DFT results

Formula & Symmetry & Theory & Remark & ΔH$_{f}$ [eV per atom] \\
\hline
Ba$_{2}$SbSnP & P2$_{1}$/m & PET-OMAD-S (machine-learned potential) & - & -0.80 \\
ordered Ta$_{0.8}$Nb$_{0.2}$Ir & P4/mmm & r2SCAN+SOC & doubtful: it includes the strain energy of another functional's geometry & -0.63 \\
WC-type hafnium monosulfide & - & r2SCAN+SOC & doubtful: it includes the strain energy of another functional's geometry & -1.71 \\
Nb-Ta-Ni-Al compound NbTa$_{2}$NiAl$_{8}$ & Fmmm & SevenNet-0 (machine-learned potential) & - & -0.37 \\
ScZr2In3 & Cmmm & r2SCAN & - & -0.47 \\
Ti-W compound TiW$_{4}$ & I4/m & HSE06 & doubtful: it includes the strain energy of another functional's geometry & -0.05 \\
Ca-Mg-Al compound Ca$_{5}$Mg$_{4}$Al & P4/mmm & HSE06 & doubtful: it includes the strain energy of another functional's geometry & -0.09 \\
Sr$_{3}$V$_{2}$O$_{8}$ (strontium orthovanadate) & R$\bar{3}$m & HSE06 & - & -2.99 \\
BiCaTeSeBr & C2/m & PET-OMat-S+D3(BJ) (machine-learned potential) & - & -1.15 \\
Ga$_{3}$In$_{3}$As$_{2}$Sb$_{4}$ & Cm & r2SCAN+SOC & doubtful: it includes the strain energy of another functional's geometry & -0.27 \\
Y4Ga2O & P21/m & GAM & doubtful: it includes the strain energy of another functional's geometry & -0.93 \\
V-Cr compound V$_{3}$Cr$_{5}$ & P4/mmm & r2SCAN & - & 0.07 \\
Zr4N4AtI3 & Fmm2 & r2SCAN+D3(BJ) & - & -1.78 \\
Sc-Ti-Ru compound ScTi$_{2}$Ru$_{3}$ & P4/mmm & PBEsol & - & -0.70 \\
Sr-Ca-Au-Ag compound Sr$_{3}$CaAu$_{6}$Ag$_{2}$ & F222 & PBEsol & - & -0.57 \\
Pt-Au-Ga compound PtAuGa$_{2}$ & Pmc2$_{1}$ & optPBE-vdW & - & -0.43 \\